Computed values

formula & symmetry & system & method & remark & result \\
\hline
excess Ru atom in non-crystalline MgSiO$_3$ & - & charge -1, Fermi level at mid-gap, mean over cells' lowest sites & r2SCAN+rVV10 on r2SCAN geometries & not checked against measurements; a learned potential made the glass & solution energy (against bulk Ru) 4.68 eV; solution energy (against a free Ru atom) -1.99 eV \\
Ru & P6$_3$/mmc & generalized stacking fault at half the 1/3[1$\bar{1}$00] slip vector on (0001), in a short supercell & PBEsol on r2SCAN geometries & not checked against measurements & generalized stacking fault energy 999 mJ/m² \\
vacant O site near the boundary between non-crystalline SiO$_2$ and non-crystalline InGaZnO$_4$ & - & 0.8 Å into the amorphous InGaZnO4 from interface 1, total charge +2, reaction: among the atoms of H in the O vacancy + H on a nearby anion, a step that breaks In-O, Zn-O, Zn-O, O-H and Si-H and forms Ga-O, In-O, Zn-O, O-H and Si-H & HISS & one path at one site in one model; a more direct path may be much lower; an end point may not be fully relaxed; may include a change elsewhere in the stack; more than one step, with one saddle converged; the path dips below its start; the reactants have a lower arrangement; not checked against measurements & forward barrier 0.32 eV \\
zinc blende GeSi & F$\bar{4}$3m & $\mathrm{Pd_{Si}}$, an ordered alloy, in its lowest form at each charge & DFT-HSE06 & a charge isn't stable at this strain; not checked against measurements & change in formation energy at -2% biaxial strain in the (001) plane in the most favourable orientation (charge +1, Fermi level at the valence band top) -71 meV \\
Ir-Ir contact between fcc (001) faces with interfacial O at 3.4 at/nm² & - & listed from the bottom up, close-packed rows parallel & r2SCAN + Landauer transport & this method missed its lab check on sharp joins of pure metals; an idealized interface & specific resistance 0.207 fΩ m²; mean electron reflection probability 29.4 %; Landauer conductance per area 1.425 ×10¹⁵ S/m² \\
N_O in the Ti$_3$AlC(001)/a-HfO$_2$/Ti$_3$AlC(001) stack & - & 1.6 Å from the electrode's outer plane at interface 1, at a site bonded to 1 Al + 2 Hf, 7.2×10¹³ per cm² & DFT-r2SCAN & one site in one model & number of Bader electrons that the electrode gains from the defect -0.39; length of the N atom's shortest bond, to Al 1.84 Å; Bader charge of the N atom -1.97 e \\
amorphous indium gallium zinc oxide with an atomic ratio of In:Ga:Zn = 1:1:4 & - & In atom (bonded to 5 O; 2.48 Å from the defect) at an O vacancy holding two H (charge 0; as two H on metals; the missing O was bonded to 4 Zn; nearest metals Zn at 1.9 Å, Zn at 2.0 Å, Zn at 2.1 Å, Zn at 2.1 Å and Zn at 3.7 Å) & DFT-r2SCAN & such values missed their lab check, which had only other elements; a learned potential made the glass; includes a lasting rearrangement of the glass & quadrupole coupling C_Q of ¹¹⁵In 188 MHz; field-gradient asymmetry η 0.62 \\
the reaction Mo(PhMe)* → Mo(cyclo[C(CH2)CHCHCHCHCH])* + H* on Mo(110) & - & - & rev-vdW-DF2 & this method missed its lab check & activation barrier from the adsorbed reactant 0.44 eV \\